First-principles data

## TaNbCo2Si4 (space group P-4m2, No. 115)
WC results
mean density of states in a window of roughly ±0.2 eV centred on E_F: 0.779 states/eV per atom

## CrAs2Se6 (space group R3, No. 146), +1.6% biaxial strain in the (0001) plane
r²SCAN-L results
mean density of states in a window of roughly ±0.2 eV centred on E_F: 0.521 states/eV per atom
spin polarisation near the Fermi level: 76.87 %
largest on-site spin moment: 2.617 Bohr magnetons

## TiCoNiZn (space group F-43m, No. 216)
GAM results
mean density of states in a window of roughly ±0.2 eV centred on E_F: 0.934 states/eV per atom
average v_F: 2.589 10⁵ m/s

## La2Mn3ZnGe4 (space group P-4m2)
PBEsol results
mean density of states in a window of roughly ±0.2 eV centred on E_F: 0.653 states/eV per atom
spin polarisation near the Fermi level: -38.59 %
largest on-site spin moment: 3.169 Bohr magnetons

## ZrTi2MoZn2 (space group Cmmm, No. 65), +3% uniaxial strain along [001]
LDA (VWN) results
mean density of states in a window of roughly ±0.2 eV centred on E_F: 0.917 states/eV per atom

## CaPd2SiP (space group I4mm, No. 107), -1% uniaxial strain along [100]
MS0 results
mean density of states in a window of roughly ±0.2 eV centred on E_F: 0.423 states/eV per atom

## FeCo2Ga (space group Fm-3m, No. 225)
vdW-DF2 results
mean density of states in a window of roughly ±0.2 eV centred on E_F: 0.251 states/eV per atom
average v_F: 6.604 10⁵ m/s
spin polarisation near the Fermi level: 64.42 %
largest on-site spin moment: 2.786 Bohr magnetons

## Sr2Zn4GeSi3 (space group P-4m2, No. 115), +2% biaxial strain in the (001) plane
PBEsol results
mean density of states in a window of roughly ±0.2 eV centred on E_F: 0.244 states/eV per atom
energy difference ΔE with respect to the unstrained lattice: 6.075 meV per atom
mean in-plane stress σ_∥ (positive = tensile): 2.404 GPa

## Ba2IrO4 (space group I4/mmm), -2% biaxial strain in the (001) plane
MN15-L results
mean density of states in a window of roughly ±0.2 eV centred on E_F: 0.470 states/eV per atom

## Mn5CoZn4 (space group P4/mmm)
r2SCAN results
mean density of states in a window of roughly ±0.2 eV centred on E_F: 0.423 states/eV per atom
spin polarisation near the Fermi level: -25.61 %
Voigt–Reuss–Hill shear modulus: 58.35 GPa
Young's modulus (Voigt–Reuss–Hill average): 147.1 GPa
stiffness matrix element C11: 146.0 GPa
stiffness matrix element C12: 76.81 GPa

## Pd2AuIn (space group P4/mmm, No. 123)
r²SCAN+rVV10 results
mean density of states in a window of roughly ±0.2 eV centred on E_F: 0.173 states/eV per atom
average v_F: 6.468 10⁵ m/s

## Ba3Cd2P4 (space group C2/m, No. 12)
HSE06 results
mean density of states in a window of roughly ±0.2 eV centred on E_F: 0.216 states/eV per atom